Calculated properties

## Si dangling bond (backed by two O and one Si) with added S near the interface of SiO2 on Si(001) (model 2), 0.9 Å into the amorphous SiO2 from interface 1
HISS results
remark: one site in one model; the defect moves or rebonds away from this site; the site was built around H, so may be tight; a lower structure may be missing; the passivant also bonds to other atoms; includes a wider rearrangement of the stack; its rebonding leaves an atom further out short of a bond; not checked against measurements
dissociation energy to release a free S atom with the Fermi level at the VBM of Si (positive if bound): 1.86 eV